Calculated properties

| formula | symmetry | theory | remark | K/μ | v<sub>l</sub> [km s⁻¹] | v<sub>t</sub> [km s⁻¹] | Debye-averaged speed of sound [km s⁻¹] | Debye temperature θ<sub>D</sub> [K] | lower limit of lattice thermal conductivity [W/m-K] |
|---|---|---|---|---|---|---|---|---|---|
| Co2NiGa3 | P4/mmm | r2SCAN | metallic, and in good metals electrons carry most of the heat | 2.30 | 5.58 | 2.93 | 3.28 | 428 | 1.2 |
| Sr2IrSi | R3m | r2SCAN+rVV10 | metallic, and in good metals electrons carry most of the heat | 3.32 | 3.09 | 1.43 | 1.62 | 153 | 0.34 |